Simulation summary

According to RPBE on rescaled rev-vdW-DF2 geometries, interstitial H in the Pd(111) subsurface (15.1 H/nm² adlayer (9 per cell), weakest-bound atom placed in its most stable position 2.15 to 4.3 Å beneath the surface, all others adsorbed) (remark: the same calculation in rev-vdW-DF2 missed its lab check on pure metals) has a ΔE relative to on-surface H of 0.33 eV. At the RPBE on rescaled rev-vdW-DF2 geometries level, subsurface interstitial H under the Si/Ti-terminated TiSi(210) surface (axes b < c < a, the most weakly bound atom of an adsorbed layer of 10.3 H atoms/nm² (10 per cell), with the others left on the surface, most stable site 2.15 to 4.3 Å deep) (remark: the same calculation in rev-vdW-DF2 missed its lab check on pure metals) shows a ΔE relative to on-surface H of 0.19 eV.